DFT results

Crystal  System  Method  Remark  Shortest tantalum–nitrogen distance [Å]  Mean Δ(bond vector) far from dopants [Å]
vacuum-separated Hf0.5Zr0.5O2 (001) slab containing 6 cation planes and constructed from the non-centrosymmetric orthorhombic structure (space group Pca2_1)  polar axis c, Hf and Zr in alternate planes, 1×2 cell, with 2 × (OH⁻ added on the positive face and H⁺ added on the negative face), doped with 1 Ta for Hf and 1 N for O per 53 Å² cell, dopants in the outermost cation layer at the polarization's negative face  r²SCAN+rVV10  not checked against measurements  4.08  0.00
a free-standing (100) film of 6 cation layers cut from polar orthorhombic (Pca21) HfO2  polar axis c, 1×2 cell, bare, doped with 1 Ta for Hf and 1 N for O per 51 Å² cell, dopants in the second cation layer  r²SCAN+rVV10  not checked against measurements; the doped film is only metastable  1.95  0.01